r2SCAN+rVV10 predicts that initially bare GaN(10-10), after adsorbing 4.1 HCl per nm² (0.99 nm² cell) (remark: from a provisional projection) has a mean ICOHP of the intact back bonds to Ga before the modification (surface N bonded to 1 H of the added atoms) of -7.05 eV and a mean ICOHP of the intact back bonds to Ga after the modification (surface N bonded to 1 H of the added atoms) of -5.62 eV.
DFT-r2SCAN predicts that near-interface Al_Ga plus H in an a-HfO2/a-InGaZnO4 stack (in the amorphous InGaZnO4, 1.0 Å away from interface 1) (remark: one site in one model; shallow levels aren't counted) has a stable charge across the gap of amorphous InGaZnO4 of 1 e.
rev-vdW-DF2 predicts that SiCl3CH3 adsorbed on Ru(0001) has a zero-point energy change on adsorption of 0 eV, a net Bader charge on the adsorbate of 0.00 e, a work function change on adsorption (one adsorbate per 1.02 nm²) of -0.94 eV and a highest harmonic wavenumber of the adsorbate of 3034 cm-1.
PBE0-D3(BJ)//ωB97X-D3(BJ) gives the reactant complex of the gas-phase reaction HfCp2Cl2 + Si(OH)(CH3)(OSiH3)2 → Hf(OSi(CH3)(OSiH3)2)CpCl2 + CpH (singlet; second reactant: a molecular model of a silanol beside a methyl; surface modeled: a low-k organosilicate) (remark: not checked against measurements) an enthalpy at 298 K relative to the separated reactants of -41.0 kJ/mol.
PBEsol (partly with r2SCAN force constants) + T-matrix and Boltzmann transport gives lithium on a lattice site in diamond-cubic Ge (defect conc. 1E20/cm3, q = -1, 2 unpaired e⁻, excl. free-carrier scattering) (remark: the same calculation in r2SCAN missed its lab check on dopants that give free carriers; leaves out scattering by the defect's spin or reorientation; rough, as its electronic state depends on the k-points; the host's gap nearly or wholly closes in this functional; rough, as an atom is too loosely held to be harmonic) a lattice thermal conductivity at 300 K (with only the defect's mass change) of 43.4 W/(m K) and a lattice thermal conductivity at 300 K (with only the defect's force-constant change) of 17.9 W/(m K).
HSE06 ΔSCF on r2SCAN geometries gives a fluorine–vacancy defect pair (F_{O}–V_{Ti}) in anatase (TiO2) (charge -3, atom: F with 2 Ti at 1.96 to 1.97 Å, part of the defect) (remark: such values missed their lab check, which had only other elements) a core-level F 1s binding-energy shift (relative to F on O's site at charge +1) of -0.99 eV.
HISS predicts that O vacancy near the amorphous HfO2/amorphous In3GaZn2O8 interface (a-In3GaZn2O8 side, 3.9 Å from interface 2, site with 4 In nearest neighbors) (remark: one site in one model; one charge is only metastable; the defect moves or rebonds away from this site; not converged with the cell's size; a lower structure may be missing; the same calculation in HSE06 missed its lab check) has a transition level above valence band of amorphous In3GaZn2O8 (+2/+1) of 5.47 eV.
DFT-PBEsol gives the Al adatom on Al-terminated A15 Mo3Al(210) (ideal cut, lowest-energy termination) (remark: the same calculation in r2SCAN missed its lab check on pure metals' adatoms; this ideal face wouldn't be stable in equilibrium) a migration barrier (along [001]) of 1.46 eV and a migration barrier (across [001]) of 2.36 eV.
r2SCAN+rVV10 predicts that COS adsorbed on bare Co(0001) (coverage 1.19 per nm², intact) (remark: at best metastable, as a reacted form is lower in r2SCAN+rVV10) has a net Bader charge on the adsorbate of -0.04 e, a work function change on adsorption of -0.46 eV and a magnitude of the adsorbate's Hirshfeld spin moment of 0.04 μB.
HSE06 on r2SCAN+rVV10 geometries predicts that non-polar orthorhombic (Pbcn) HfO2 with Al on 12.5% of the cation sites and compensating vacancies on 3.12% of the O sites, with the dopants filling adjacent cation planes in turn, normal to the polar phase's c axis (σ = 0, Hf28Al4O62 supercell) (remark: not checked against measurements) has an energy relative to the polar Pca21 phase of -4.9 meV per formula unit.
HSE06+rVV10 on r2SCAN+rVV10 geometries predicts that one Ti atom on suspended single-layer 1T-HfS2 with a closest-spaced pair of V_S, one per face (remark: the same calculation in r2SCAN+rVV10 missed its lab check) has a binding energy (at its deepest site, against the free atom, positive if bound) of 4.49 eV and an energy relative to an adatom on the pristine sheet (at its deepest site) of -0.70 eV.
DFT-r2SCAN gives an O atom (bonded to 1 In and 2 Ga; 3.47 Å from the defect) at an O vacancy holding one H (charge -1; as H on metal; the missing O was bonded to 1 In, 1 Ga and 1 Zn; nearest metals In at 2.2 Å, In at 2.6 Å, Ga at 3.3 Å, Zn at 3.6 Å and Ga at 3.8 Å) in amorphous In-Ga-Zn-O (In:Ga:Zn = 2:1:1) (remark: not checked against measurements; a learned potential made the glass; it may ionize in a larger cell; metals trap two of the electrons, and in HSE06 such forms are almost never as stable as charge +1; includes a lasting rearrangement of the glass; without the cell's charged background, about 0.2 eV higher per unit of positive charge; with the core hole its sign may differ) an initial-state O 1s binding-energy shift (relative to its element's mean in the defect-free film) of 0.31 eV and an initial-state O 1s binding-energy shift (relative to the same atom without the defect) of -0.06 eV.
optB88-vdW//rev-vdW-DF2 gives the reaction TiF4* + H* → TiF3* + HF* on Si-terminated C54-TiSi2(111) (remark: the same calculation in rev-vdW-DF2 missed its lab check; the saddle is only one stage's, and another may be higher; DFT didn't follow the whole path) an activation barrier from the separately adsorbed reactants of 1.51 eV.
r2SCAN on HSE06 geometries gives a gallium–tin defect pair (Ga_{Si}–Sn_{Si}) in c-Si (charge 0, spin 1/2, about C3v symmetry, nucleus: Si with 4 Si at 2.35 to 2.36 Å, 7.74 Å from the atom with the most spin, mean of 3 alike) (remark: probably depends on the cell's size) a net spin on the atom (in its Voronoi cell) of 0.011 electrons.
r2SCAN+SOC gives La3Se4 (I-43d, no. 220) (at the r2SCAN equilibrium geometry) (remark: without dispersion, so weakly bound layers or chains may lie too far apart) a ballistic conductance per area (across the (001) plane) of 0.275 ×10¹⁵ S/m², a ballistic conductance per area (across the (110) plane) of 0.282 ×10¹⁵ S/m² and a ballistic conductance per area (across the (111) plane) of 0.296 ×10¹⁵ S/m².
r2SCAN+rVV10 predicts that a C atom (bonded to 3 H and C) of gaseous butanal (free molecule) has a bond length C-H of 1.09 Å and a bond length C-C of 1.52 Å.